{"compound": "alpha-aluminum oxide", "system": "C-Cu pair (C_{O}–Cu_{i}), charge +1, spin 1, about C1 symmetry, nucleus: Cu with 1 C at 1.89 Å, 5 O at 1.98 to 2.11 Å and 2 Al at 2.21 to 2.27 Å, part of the defect, 1.89 Å from the atom with the most spin", "method": "HSE06", "remark": "not checked against measurements", "nuclear quadrupole coupling constant e²qQ/h of ⁶³Cu [MHz]": -59.9, "EFG asymmetry parameter η": 0.64}
{"compound": "amorphous gallium zinc oxide with an atomic Ga:Zn ratio of 2:1", "system": "O atom (bonded to 2 Ga and 1 Zn; 2.88 Å from the defect) at interstitial H (charge -1; as H on metal; nearest metals Zn at 1.7 Å, Zn at 1.7 Å, Ga at 2.5 Å, Ga at 3.1 Å and Ga at 3.3 Å)", "method": "r²SCAN", "remark": "not checked against measurements; a learned potential made the glass; usually not the lowest form at this charge; includes a lasting rearrangement of the glass; without the cell's charged background, about 0.2 eV higher per unit of positive charge; with the core hole its sign may differ", "ΔEB(O 1s, initial state) with respect to the pristine-film O average [eV]": 0.46, "change in the atom's initial-state O 1s binding energy on introducing the defect [eV]": 0.19}
{"compound": "fluorinated monoclinic HfO2(001), with 7.6 bridging F per nm²", "system": "surface Hf atom (bonded to 5 O and 2 F, and to F of the adsorbate; 1.4 Å below the adsorbate-free surface's top heavy atom) beside intact adsorbed BF3, coverage 0.95 per nm²", "method": "PBEsol ΔSCF on r²SCAN+rVV10 geometries", "remark": "its lab check passed, but had no case like this; one of several forms of this termination; the surface is metastable, as it has a lower form; its calibration, in a metal, may not carry over; less sure for a transition metal in a compound", "Hf 4f7/2 binding energy (referenced to the vacuum level of the adsorbate-free surface, calibrated to one measured line) [eV]": 22.83}
{"compound": "gallium(III) phosphide", "system": "S on the P site, in the q = +1 charge state", "method": "r²SCAN", "remark": "such values missed their lab check, which had only other elements; one k-point can split like atoms by about 0.3 eV", "initial-state Ga 2p BE shift vs. the perfect crystal (avg. of 3 atoms, 2.4 Å from defect center) [eV]": 0.78, "initial-state Ga 2p core-level shift ΔEB with respect to the perfect crystal for the atom at 2.5 Å from the defect centre [eV]": 0.78, "initial-state P 2p BE shift vs. the perfect crystal (avg. of 12 atoms, 3.9 Å from defect center) [eV]": 0.33}
{"compound": "reaction 2 Ni(iPr-amd)2(g) + 6 Al(CH3)2Cl(g) → Ni2Al3(s) + 3 Al(CH3)Cl2(g) + 2 HiPr-amd(g) + 2 CH3CHCH2(g) + 2 CH3CCH(g) + 2 CH3CN(g) + 7/2 C2H2(g) + 2 HCN(g) + 12 H2(g)", "system": "HiPr-amd: N,N'-diisopropylacetamidine, iPr-amd: N,N'-diisopropylacetamidinate", "method": "ωB97M-V with measured sublimation enthalpies and rev-vdW-DF2's formation energy of the solid", "remark": "this method missed its lab check", "reaction enthalpy at 298 K [eV]": 16.78}
{"compound": "WOF4(a) → WF4(a) + O(a) on Si-terminated t-WSi2(112) predosed to a coverage of 18.5 W atoms/nm²", "system": "A = 1.24 nm²", "method": "harmonic transition-state theory on RPBE//rev-vdW-DF2", "remark": "an adsorbed state may be short-lived; it may split as it lands; the barrier may be too high, as the path starts above the reactants' lowest state; the surface itself rearranges; the layer is metastable; may be too fast, as any rise to the separated fragments isn't counted; further bonds break past the saddle", "log10(k1/s⁻¹), forward step, T = 200 °C": 1.7, "log10(k1/s⁻¹), forward step, T = 300 °C": 3.6, "log10(k1/s⁻¹), forward step, T = 400 °C": 5.0}
{"compound": "added sulfur atom in amorphous Ta2N", "system": "average over simulation cells, zero-point energy not included", "method": "RPBE on rescaled r²SCAN geometries", "remark": "not checked against measurements; a most stable site has a host atom moved to another place, and a lower one may have been missed; a learned potential made the glass", "solution energy per atom at the energetically most favourable site, relative to spin-triplet S2(g) [eV]": -2.29}
{"compound": "a single Cu adatom on Al(111) with Ru in a quarter of its top layer", "method": "transition-state theory on r²SCAN+rVV10", "remark": "not checked against measurements; the adatom is metastable, as it's lower once it enters or rearranges the surface; a lower route may have been missed; the adatom is partly embedded, or the surface buckles under it; the added element's arrangement is assumed; the prefactor is assumed, and may be tenfold off", "Γex per path for adatom exchange with a surface atom at 25 °C [s⁻¹]": 540000, "Γex per path for adatom exchange with a surface atom at 100 °C [s⁻¹]": 1.3e+07, "Γex per path for adatom exchange with a surface atom at 250 °C [s⁻¹]": 5.2e+08, "Γex per path for adatom exchange with a surface atom at 400 °C [s⁻¹]": 4e+09}
{"compound": "gaseous GeCl(NMe2)2", "system": "name: chlorobis(dimethylamido)germanium", "method": "G0W0@ωB97X-D3(BJ)//ωB97X-D3(BJ)", "remark": "not checked against measurements", "EB of occupied level 7 (numbered from the HOMO, degenerate levels grouped) [eV]": 12.1, "EB of occupied level 8 (numbered from the HOMO, degenerate levels grouped) [eV]": 12.3, "EB of occupied level 9 (numbered from the HOMO, degenerate levels grouped) [eV]": 12.6, "EB of occupied level 10 (numbered from the HOMO, degenerate levels grouped) [eV]": 13.2, "EB of occupied level 11 (numbered from the HOMO, degenerate levels grouped) [eV]": 13.4, "EB of occupied level 12 (numbered from the HOMO, degenerate levels grouped) [eV]": 14.0}
{"compound": "interface model of monoclinic HfO2(001) on a-SiO2", "system": "Hf atom (bonded to 6 O at 1.97 to 2.19 Å; 2.4 Å from the defect's centre; 1.2 Å into the monoclinic HfO2 from the interface) at an O vacancy (charge +2; 0.8 Å into the monoclinic HfO2 from the interface) in a stack", "method": "r²SCAN ΔSCF on HSE06 geometries", "remark": "atoms' shifts narrowly missed their lab check; one small model of the interface; the frozen core made Hf's shifts 21% too large in test molecules", "ΔBE (Hf 4f, same atom, with defect minus without) [eV]": 0.93}
{"compound": "reaction 2 Ru(Me-amd)2(CO)2(g) + 6 SiH3Cl(g) → Ru2Si3(s) + 4 CH3NCCH2(g) + 3 SiCl2(g) + 4 HCN(g) + 4 CO(g) + 15 H2(g)", "system": "Me-amd: N,N'-dimethylacetamidinate", "method": "optB88-vdW//rev-vdW-DF2", "remark": "this method missed its lab check, putting depositions too far uphill", "electronic contribution to the reaction energy [eV]": 18.51, "reaction Gibbs energy at 200 °C with all gaseous species at partial pressures of 1 bar [eV]": 1.54, "reaction Gibbs energy at 300 °C with all gaseous species at partial pressures of 1 bar [eV]": -1.45, "reaction Gibbs energy at 400 °C with all gaseous species at partial pressures of 1 bar [eV]": -4.46}
{"compound": "α-PdCl2(110) surface", "system": "reaction PdBr* + Cl* + HBr(g) → PdBr2* + HCl(g) at a top Pd atom (originally bonded to 4 Cl), cell area 1.55 nm²", "method": "r²SCAN+rVV10", "remark": "not checked against measurements", "reaction energy of ligand uptake [eV]": -0.29}
{"compound": "fluorinated rutile SnO2 (110) facet with 9.3 × 10¹⁴ F atoms/cm²", "system": "reaction Sn(dmae)2* + 2 F* → Sn vacancy + SnF2(dmae)2(g) (dmae = 2-dimethylaminoethoxide) at a top Sn atom (originally bonded to 5 O and 1 F), cell area 1.29 nm²", "method": "rev-vdW-DF2//r²SCAN+rVV10", "remark": "not checked against measurements; a ligand is more a radical than an anion; a state may be metastable; its electronic state is in doubt; sensitive to the slab's thickness", "desorption energy of the volatile etch product [eV]": 2.93}
{"compound": "first transition state in the aqueous acid hydrolysis of the Si-O bond of SiF3-OSiH3 (a cluster model of SiO2) with H3O⁺", "system": "2 further explicit waters, etchant at 1 mol/L, associative path; at this point: Si-O forms", "method": "B3LYP-D4/C-PCM", "remark": "the vibrations don't confirm a saddle", "d(Si–O) for the bond to the leaving group [Å]": 1.589, "incipient Si–O bond length [Å]": 2.380, "angle θ between the incipient bond and the bond to the leaving group (LG) [deg]": 82}
{"compound": "tetragonal titanium trialuminide", "space_group": "I4/mmm", "system": "anti-site disordering, D0₂₂, LRO parameter 0.00 (1 = perfect order, 0 = random), FM starting configuration, no lattice vibrations, orientation-averaged", "method": "PBEsol + Kubo-Greenwood", "remark": "not checked against measurements; a cell changed shape, which a film might not allow; relaxed without spin", "residual electrical resistivity of the up-spin subband alone (initial moments taken as spin up) [μΩ·cm]": 230, "single-spin-channel residual resistivity ρ0 (spin antiparallel to the initial magnetisation) [μΩ·cm]": 230}
{"compound": "ZnF2(110) with one added ZnF2 unit", "system": "ligand transfer F* + HCl → Cl* + HF, which hands Cl to the added Zn atom (originally bonded to 5 F), 1.65 nm² cell", "method": "rev-vdW-DF2//r²SCAN+rVV10", "remark": "r2SCAN+rVV10 missed its lab check on barriers; a more strongly bound state lies off this path; the product has a lower form", "effective barrier including desorption, defined as the largest rise from any state to a later state [eV]": 0.67}